DFT results

At the DFT (PBEsol) level, BaCF in C2/m shows a calculated electronic band gap of 3.19 eV.
At the HISS level, Sn2PtS6 in C2/m (at 6 GPa) shows a calculated electronic band gap of 1.86 eV.
According to HSE06 hybrid DFT, Co₄Ni₅Pt in Amm2 (+1.8% [100]/[001] shear strain) has a calculated electronic band gap of 0.00 eV.
According to AM05, AuAlSnSe₄ in P1 has a calculated electronic band gap of 0.00 eV.
At the WC level, YbSe in Pm-3m (on the lattice of PuSe) shows a calculated electronic band gap of 0.00 eV. As measured, unstrained YbSe (Fm-3m) has an optical gap of 1.5 eV (optical absorption).
According to rSCAN, Au3Cu4Si in P4/mmm (at 6 GPa) has a calculated electronic band gap of 0.00 eV.
According to WC, Sr₂Ca₂Sb₂S in I4/mmm (+6.75% [001]/[110] shear strain) has a calculated electronic band gap of 0.75 eV.
According to DFT (PBEsol), Fe5B2Ga in I4/mcm (on the lattice of Fe5B2Si) has a calculated electronic band gap of 0.00 eV.